{"formula": "orthorhombic ordered AlP0.5As0.5", "sg": "Pmn2_1, No. 31", "xc": "PBE+D3(BJ)", "E_form [eV per atom]": -0.50}
{"formula": "hexagonal Ta3C2Si", "sg": "P6_3/mmc, No. 194", "xc": "r2SCAN meta-GGA", "E_form [eV per atom]": -0.61}
{"formula": "BiSb3S6", "case": "two-dimensional structure", "xc": "revPBE", "remark": "doubtful: it includes the strain energy of another functional's geometry", "E_form [eV per atom]": -0.19}
{"formula": "hexagonal LaAg2", "sg": "P6/mmm, No. 191", "xc": "MACE-MPA-0 (machine-learned potential)", "E_form [eV per atom]": -0.31}
{"formula": "ScBN2", "sg": "R3", "xc": "DFT-LDA", "remark": "doubtful: it includes the strain energy of another functional's geometry", "E_form [eV per atom]": -1.40}
{"formula": "cubic ordered Sc0.75In0.25N", "sg": "Pm-3m, No. 221", "xc": "r2SCAN meta-GGA", "E_form [eV per atom]": -1.61}
{"formula": "orthorhombic NbTi3C2Si2", "sg": "Pmm2, No. 25", "xc": "optB88-vdW", "E_form [eV per atom]": -0.33}
{"formula": "trigonal ordered Sn0.125Si0.875C", "sg": "P3m1, No. 156", "xc": "r2SCAN meta-GGA", "remark": "doubtful: it includes the strain energy of another functional's geometry", "E_form [eV per atom]": -0.14}
{"formula": "tetragonal MnPtBi", "sg": "P4_2/mmc, No. 131", "xc": "rev-vdW-DF2", "E_form [eV per atom]": 0.10}
{"formula": "corundum-type indium oxide", "sg": "R-3c, No. 167", "xc": "DFT (PBE)", "E_form [eV per atom]": -1.56, "experiment": "formation enthalpy -925.92 kJ/mol (α, 298 K)"}
{"formula": "rhombohedral RuCoSi4", "sg": "R-3m, No. 166", "xc": "DFT (PBE)", "remark": "doubtful: it includes the strain energy of another functional's geometry", "E_form [eV per atom]": -0.35}
{"formula": "monoclinic Si8C3Ge5", "sg": "Cm, No. 8", "xc": "MS2", "remark": "doubtful: it includes the strain energy of another functional's geometry", "E_form [eV per atom]": 0.35}